Calculated properties

| Formula | Symmetry | Method | Bulk modulus divided by modulus of rigidity | Longitudinal elastic wave velocity (v<sub>l</sub>) [km/s] | Shear wave velocity [km/s] | Debye sound velocity v<sub>D</sub> [km/s] | T<sub>Debye</sub> [K] | Amorphous limit of the lattice thermal conductivity [W/m·K] |
|---|---|---|---|---|---|---|---|---|
| C<sub>2</sub>H<sub>5</sub>N<sub>4</sub>Cl | P2<sub>1</sub> | r²SCAN+rVV10 | 2.32 | 3.96 | 2.07 | 2.32 | 312 | 0.92 |